First-principles data

Mo$_{2}$PTe$_{2}$ in R-3m was studied in PBE+D3(BJ), where its theoretical E$_{g}$ equals 0.00 eV.
Within HSE06, MgInAlO4 in R3m (at 3 GPa) is found to have a theoretical E$_{g}$ of 4.19 eV.
CrFeSb2 in P-3m1 was studied in LDA, where its theoretical E$_{g}$ equals 0.00 eV.
Within GW (G₀W₀@LDA), NaFeN in P6$_{3}$mc ((10-10) biaxial strain, ε = -1%) is found to have a theoretical E$_{g}$ of 0.48 eV.
TiSiP$_{2}$I$_{2}$ in Pm (at p = 0.5 GPa) was studied in r2SCAN, where its theoretical E$_{g}$ equals 0.00 eV.
CuCr4VS8 in F-43m (-3% biaxial strain in the (001) plane) was studied in PBE (remark: not the ground state), where its theoretical E$_{g}$ equals 0.28 eV.
Mn$_{3}$Ag$_{2}$Zn$_{5}$ in P4/mmm was studied in LDA, where its theoretical E$_{g}$ equals 0.00 eV.
Within r2SCAN+D3(BJ), BiSbSeTe2 in P1 (+4.5% shear strain between [100] and [001]) is found to have a theoretical E$_{g}$ of 0.35 eV.